DFT results

## a-SiO2 surface at a coverage of 4.1 OH/nm², band of the symmetric C-H stretch of CH3 bonded to N (2 modes per cell) at the reacting site before the step O-H* + O-SiMe2(NMe2)* → (O)2SiMe2* + HNMe2 (earlier: SiMe2(NMe2)2 binds at O-H and loses NMe2 as HNMe2), lateral cell size 1.5 nm²
rev-vdW-DF2 results
remark: not checked against measurements; one small patch, and a learned potential made the glass
surface-normal component of the infrared intensity per cell: 290 km/mol

## bare amorphous HfO2, etch step *OH + *OH → *O + H2O(g) (H2O forming from OH and a neighbouring OH; once the site has reacted with 2 HCl), 1.19 nm² cell
transition-state theory on RPBE//r2SCAN+rVV10 results
remark: not checked against measurements; one patch of a glass that a learned potential made; the initial surface may have a lower form; the products lie above the transition state
base-10 logarithm of the rate constant over the barrier, in s⁻¹, at 25 °C: -7.2
base-10 logarithm of the rate constant over the barrier, in s⁻¹, at 250 °C: 1.5
base-10 logarithm of the rate constant over the barrier, in s⁻¹, at 600 °C: 6.2

## Cu(111) (clean surface), reaction HfCp(NMe2)3 → Hf(C5H5)(NMe2)2* + NMe2* (HfCp(NMe2)3 = (cyclopentadienyl)tris(dimethylamido)hafnium) at a full inhibitor layer of butyl(dimethylamino)dimethylsilane (bound by SiMe2(nBu)(NMe2) → SiC8H20N* + ½ H2; 1.3 per nm²), less one molecule per cell,, surface cell area 1.48 nm², p = 10 Pa
transition-state theory on optB88-vdW//r2SCAN+rVV10 results
remark: not checked against measurements; the inhibitors move aside, over an unknown barrier; with estimated vibrations
log10 of the rate constant from the adsorbed state in s⁻¹ at 250 °C: -1.4

## amorphous phase of In-Ga-Zn-O with 1:3:6 cation stoichiometry, O atom (bonded to 1 Ga and 3 Zn; 3.95 Å from the defect) at an O vacancy (charge +2; the missing O was bonded to 1 In, 1 Ga and 1 Zn; nearest metals Ga at 2.3 Å, Zn at 2.4 Å, In at 2.5 Å, Ga at 2.7 Å and Zn at 3.2 Å)
HSE06 on r2SCAN geometries results
remark: such values missed their lab check; a learned potential made the glass
¹⁷O quadrupole coupling constant (C_Q): -0.85 MHz

## 3C-silicon carbide (No. 216), F interstitial, defect charge of -1
DFT-PBEsol results
nearest-neighbor F–Si distance (4 Si atoms): 1.90 Å
harmonic fluorine–silicon stretch constant for the 4 closest silicon atoms: 1.4 eV/Å²
nearest-neighbor F–C distance (6 C atoms): 2.28 Å
harmonic fluorine–carbon stretch constant for the 6 closest carbon atoms: 7.5 eV/Å²

## reaction of the HF2⁻ anion with Si(NH2)3–NHCH3 (model compound for SiCN) that cleaves the Si–N linkage in water, with 3 extra explicit water molecules and 1 M etchant, via an associative route
LC-ωPBE-D3(BJ)/SMD//B3LYP-D4 results
remark: this method missed its lab check
relative Gibbs energy of the pre-reactive complex (25 °C, separated reactants as zero): 4.7 kJ/mol
ΔG of TS1 for Si-F bond formation at 25 °C with respect to the separate reactants: 30.8 kJ/mol
Gibbs free energy of the intermediate (adduct) relative to the separated reactants at 25 °C: -26.4 kJ/mol
relative free energy of TS2 at 25 °C (Si-N cleavage, separated reactants taken as zero): -1.9 kJ/mol
G(product complex) − G(separated reactants) at 25 °C: -42.8 kJ/mol

## RuI* → Ru* + I* on Ru(0001)
harmonic transition-state theory on r2SCAN+rVV10//rev-vdW-DF2 results
remark: the same calculation in rev-vdW-DF2 missed its lab check on barriers; a pose with a barely broken bond is lower; an earlier saddle may be higher
log10 of the forward rate coefficient in s⁻¹ at 200 °C: 12.4
log10 of the forward rate coefficient in s⁻¹ at 300 °C: 12.4
log10 of the forward rate coefficient in s⁻¹ at 400 °C: 12.4

## AlH3Cl(ads) → AlH3(ads) + Cl(ads) on RhAl(110) with mixed Al/Rh termination
rev-vdW-DF2 results
remark: this method puts whole depositions too far uphill
reaction energy with each species adsorbed separately: 0.22 eV

## CoCp(CO)2 adsorbed on fluorinated β-Ga2O3(010), with 2.9 terminal F and 8.7 bridging F per nm², non-dissociative adsorption, θ = 0.73 nm⁻²
RPBE-D3//r2SCAN+rVV10 results
remark: not checked against measurements; the surface is metastable, as it has a lower form; a bond of the surface opens
adsorption energy, negative when adsorption is favourable: -1.42 eV

## rutile TiO2 (P42/mnm), vacancy of O, charge +1, spin 1/2, about Cs symmetry, nucleus: O with 3 Ti at 1.87 to 2.05 Å, 2.05 Å from the atom with the most spin
DFT-HSE06 results
remark: the defect's images may have set the spin's place; its structure isn't quite that of the measured centre
atomic p spin population ρp (PAW sphere): -0.008 electrons

## fcc elemental silver, H diffusing interstitially, path: the lowest for long-range travel
RPBE results
diffusion energy barrier: 0.13 eV

## a 3-atom Co cluster on monolayer WSe2, lowest flat-lying form
r2SCAN+rVV10 results
smallest Co-Co separation within the cluster: 2.20 Å
distance to the nearest surface Se atom: 2.32 Å
Q_Bader of the cluster: 0.46 e
cluster net spin magnetic moment from Hirshfeld analysis: 5.5 μB
adhesion energy from a single-point free-cluster reference at the supported geometry (positive if bound): 1.81 eV